Simulation summary

[r²SCAN+U+rVV10] CsTlNiBr₄ (cesium thallium nickel bromide) (P2₁/m): absolute local spin moment on Ni including SOC = 1.63 Bohr magnetons
[r²SCAN+rVV10] Na₄Y₃PaSe₈ (sodium yttrium protactinium selenide) (R3̄m): absolute local spin moment on Pa including SOC = 1.11 Bohr magnetons, total spin moment (SOC included) = 0.00 μB per formula unit
[r²SCAN] Mn-Au-Al compound MnAuAl₂ (P4/mmm): absolute local spin moment on Mn including SOC = 3.10 Bohr magnetons
[r²SCAN] Ti4WBi2 (I4/mcm): absolute local spin moment on Ti including SOC = 0.22 Bohr magnetons
[r²SCAN+U+rVV10] LiTlMoCl₆ (lithium thallium molybdenum chloride) (C2): absolute local spin moment on Mo including SOC = 1.45 Bohr magnetons, total spin moment (SOC included) = 2.00 μB per formula unit
[r²SCAN] RbHgBeF₆ (rubidium mercury beryllium fluoride) (C2): absolute local spin moment on Hg including SOC = 0.29 Bohr magnetons
[r²SCAN+U] Ac3Al2MoO9 (P-3m1): absolute local spin moment on Mo including SOC = 1.63 Bohr magnetons
[r²SCAN+U] TlUCl₅ (thallium uranium chloride) (C2/c): absolute local spin moment on U including SOC = 1.73 Bohr magnetons
[r²SCAN+U] Ca₂CoPtO₆ (calcium cobalt platinum oxide) (P1̄): absolute local spin moment on Co including SOC = 2.90 Bohr magnetons, absolute local spin moment on Pt including SOC = 0.07 Bohr magnetons, absolute local spin moment on O including SOC = 0.08 Bohr magnetons
[r²SCAN+U] MgCoCm₂O₆ (P2₁/c): absolute local spin moment on Co including SOC = 1.01 Bohr magnetons, absolute local spin moment on curium including SOC = 6.20 Bohr magnetons
[r²SCAN] Ca-Mn-Ir-Ga compound Ca₂MnIr₃Ga₄ (P4̄m2): absolute local spin moment on Mn including SOC = 3.79 Bohr magnetons
[r²SCAN+rVV10] KOsONCl₅ (P2₁/m): absolute local spin moment on Os including SOC = 0.37 Bohr magnetons
[r²SCAN] CrAm₃N₅ (chromium americium nitride) (I4/mcm): absolute local spin moment on Cr including SOC = 0.53 Bohr magnetons, total spin moment (SOC included) = 17.51 μB per formula unit
[r²SCAN+rVV10] YMnInTe3 (P21/m): absolute local spin moment on Mn including SOC = 4.23 Bohr magnetons
[r²SCAN] Ag₆OsF₁₂ (silver osmium fluoride) (R3̄): absolute local spin moment on Os including SOC = 1.28 Bohr magnetons
[r²SCAN+U] CsUNb₂O₈ (cesium uranium niobium oxide) (P3̄m1): absolute local spin moment on U including SOC = 0.83 Bohr magnetons, total spin moment (SOC included) = 0.94 μB per formula unit
[r²SCAN+U] Mn2Am2O7 (Fd-3m): absolute local spin moment on Mn including SOC = 3.21 Bohr magnetons, absolute local spin moment on Am including SOC = 4.83 Bohr magnetons, total spin moment (SOC included) = 17.68 μB per formula unit
[r²SCAN] Ti-Ta-V-Ir compound TiTaVIr (Pmmm): absolute local spin moment on V including SOC = 0.54 Bohr magnetons
[r²SCAN+rVV10] TlPuSe₂ (thallium plutonium selenide) (R3̄m): absolute local spin moment on Pu including SOC = 4.65 Bohr magnetons
[r²SCAN] K₃Sr₂IrO₆ (potassium strontium iridium oxide) (C2/m): absolute local spin moment on Ir including SOC = 0.78 Bohr magnetons
[r²SCAN+rVV10] La-Y-Bi compound La₃Y₂Bi₃ (P6₃/mcm): absolute local spin moment on Y including SOC = 0.33 Bohr magnetons
[r²SCAN+U] Zn₂FeSbO₆ (R3): absolute local spin moment on Fe including SOC = 4.00 Bohr magnetons
[r²SCAN+rVV10] PaSeCl₂ (P2₁/m): absolute local spin moment on Pa including SOC = 0.83 Bohr magnetons
[r²SCAN] Rb₂PtO₂ (rubidium platinum oxide) (I4/mmm): absolute local spin moment on Pt including SOC = 0.69 Bohr magnetons, absolute local spin moment on O including SOC = 0.43 Bohr magnetons